Task: estimate the mBEEF result for Rb₂PdH₄ (rubidium palladium hydride) in P4₂/mnm.
Answer: effective mass of electrons 1.01 m_0

Q: What does DFT (r2SCAN) give for SnGe₄SSe₄ in R3m?
A: The effective mass of electrons is 0.24 m_0.

Task: estimate the rVV10 result for a sheet of GaS2 in P-1 (2 layers).
Answer: effective mass of electrons 0.37 m_0

Task: estimate the r2SCAN+D3(BJ)-ATM result for In₃Ga₂P₅ (indium gallium phosphide) in Imm2.
Answer: effective mass of electrons 0.10 m_0